ZrO2 in the monoclinic P21/c structure, Y content 6.25% of cation sites, oxygen-vacancy content 1.56% compensating and 1.56% uncompensated, per oxygen site, fully relaxed, single Zr30Y2O62 SQS / r2SCAN (remark: not checked against measurements) / mean static k value at fixed strain: 19.8 / average high-frequency dielectric constant ε∞: 4.95 / smallest principal component of the clamped static dielectric tensor: 16.9 / intermediate principal value of the clamped static dielectric tensor: 20.3 / greatest principal value of the static relative permittivity tensor at zero strain change: 22.2
ZnMe2 adsorbed on Si(100)-(2×1), with one Cl on each dimer atom, coverage 0.85 per nm², reacted: split into ZnCH3Cl (with Cl from the surface, unbound) and CH3 (on Si), 1 Zn-C bond opened / RPBE-D3//r2SCAN+rVV10 (remark: not checked against measurements; other products may be lower) / adsorption energy of the reacted state relative to the gas-phase molecule (negative if exothermic): -0.95 eV
amorphous Ta2O5 (OH density 4.7 nm⁻²) with MoCl5 dissociatively chemisorbed as MoCl4* and Cl* (the Mo atom having extracted one surface O in the relaxed product), H2 adsorbed, 1.27 nm² slab cell, gas phase at 10 Pa / transition-state theory on optB88-vdW//r2SCAN+rVV10 (remark: not checked against measurements; one patch of a glass that a learned potential made; the precursor's own reaction is doubtful; the reference surface relaxed to a lower form; the slab has a lower form) / log10 θeq of the intact molecule at 250 °C, neglecting reactions: -7.0
scandium trialuminide (Al3Sc) [Pm-3m, #221], isolated [111] nanowire with a diameter of 0.78 nm, made, wire stoichiometry Al15Sc5, 20 atoms in the 1D unit cell, temperature 300 K, axial current flow / PBEsol on rescaled r2SCAN geometries (remark: not checked against measurements; run without spin, though it may be magnetic) / ballistic conductance at E − EF = -0.2 eV: 2.39 G₀ / ballistic conductance at E − EF = -0.1 eV: 1.53 G₀ / ballistic conductance at E − EF = +0.1 eV: 1.84 G₀ / ballistic conductance at E − EF = +0.2 eV: 1.36 G₀
3C-carborundum [F-43m, #216], Pd_C defect, defects of charge +2 at 1 × 10²⁰ cm⁻³, no scattering by free electrons or holes / PBEsol (partly with r2SCAN force constants) + T-matrix and Boltzmann transport (remark: the same calculation in r2SCAN missed its lab check on dopants that give free carriers; the defect's scattering is probably a little low; may not be converged in the phonon mesh; from a small supercell, whose images affect the defect strongly) / κL (300 K, defect IFC perturbation only): 238 W/mK
Ga dangling-bond centre with two As and one O neighbours near the interface of Al2O3 and cation-terminated In0.5Ga0.5As(001), 0.5 Å into the In0.5Ga0.5As from interface 1, the upper cation-terminated (001) face of In0.5Ga0.5As against Al2O3, total charge +1, reaction: Ga-H + H in a bond of the channel → bare Ga + H2 / HISS + transition-state theory with a kT/h prefactor (remark: one path at one site in one model; the bonds that change differ from those named; the products have a lower arrangement; not checked against measurements) / common logarithm of the zero-point-corrected back-reaction rate in s⁻¹ at 125 °C: -1.2 / common logarithm of the zero-point-corrected back-reaction rate in s⁻¹ at 400 °C: 4.8
gas-phase dissociation Ga(Me-amd) → Ga + Me-amd, Me-amd: N,N'-dimethylacetamidinato / PBE0-D3(BJ)//ωB97X-D3(BJ) (remark: not checked against measurements) / bond dissociation energy (BDE) at 0 K: 3.56 eV
otherwise clean Ge(001)-2×1 at ε∥ = −3.0%, reaction BH2* → BH* + H* (decomposition of an adsorbed fragment; the group's H moves to a surface Ge atom that is two bonds from its site, and its B atom bonds to a surface Ge atom that is bonded to its site) at the two atoms of one dimer (Ge-BH2 and Ge-H), 2.41 nm² supercell / transition-state theory on rev-vdW-DF2//r2SCAN+rVV10 (remark: r2SCAN+rVV10 missed its lab check on barriers; the surface rearranged as it relaxed) / log10 of the rate constant in s⁻¹ at 300 °C: 0.4 / log10 of the rate constant in s⁻¹ at 400 °C: 2.3 / log10 of the rate constant in s⁻¹ at 500 °C: 3.7
amorphous InGaZnO4 of low density (4.75 g/cm³), O atom (neighbours Ga at 1.88 Å (which has 4 O), In at 2.03 Å (5 O), In at 2.11 Å (3 O); 3.15 Å from the defect) at an O vacancy (charge 0; the missing O was bonded to 1 In and 2 Ga; nearest metals In at 1.6 Å, Ga at 1.6 Å, Ga at 2.5 Å, Ga at 3.3 Å and Ga at 3.6 Å) / LAK ΔSCF on r2SCAN geometries (remark: not checked against measurements; a learned potential made the glass; includes a lasting rearrangement of the glass) / O 1s core-level binding energy shift relative to the O average in the defect-free film: -0.34 eV
H3O⁺-mediated hydrolytic rupture of the Nb–N bond of the oxidized niobium nitride surface model NbO(OH)2-NHNbO(OH)2 in aqueous acid, microsolvated by 3 additional H2O, c(etchant) = 1 mol/L, bond hydrolysis / ωB97M-V/C-PCM//B3LYP-D4 (remark: this method missed its lab check; includes the metal's uptake of water; the metal may hold too few waters; forms with a further bridge, which can be much lower, were left out) / complexation free energy at 25 °C (reactant complex minus separated reactants): -74.0 kJ mol⁻¹ / ΔG(separated reactants → product complex) at 25 °C: -75.0 kJ mol⁻¹
oxygen vacancy defect in a monoclinic-phase ZrO2(010) capacitor with top and bottom TiN(001) electrodes and 5.5 more oxygen atoms per nm², N = 9.2×10¹³ cm⁻², m-ZrO2 site coordinated to 3 Zr, 6.7 Å from the electrode's outermost plane at interface 2 / r2SCAN (remark: one site in one model) / defect charge state with EF aligned to the electrode Fermi level: 2 e / defect-induced gain in Bader electrons of the electrode: 0.73 / minimum Zr-Zr distance across the vacant site: 3.70 Å
amorphous SiO2 surface with 4.1 OH nm⁻², etch step (*O)3Si(OH) + HCl(g) → (*O)3SiCl + H2O(g) (HCl replacing OH), starting geometry around one Si atom: Si-O bonds of 1.60, 1.63, 1.64 and 1.64 Å, in a cell of 1.45 nm² / r2SCAN+rVV10 (remark: one patch of a glass that a learned potential made; one site of one small amorphous model; the surface is metastable, as it has a lower form) / ΔE_ZPE for the barrier measured from the adsorbed state: 0.06 eV / ΔZPE‡ (separated reactants → TS): 0.11 eV / ZPE correction to the adsorption energy before reaction: 0.05 eV / zero-point vibrational energy correction to the overall reaction energy, separated reactants to separated products: 0.04 eV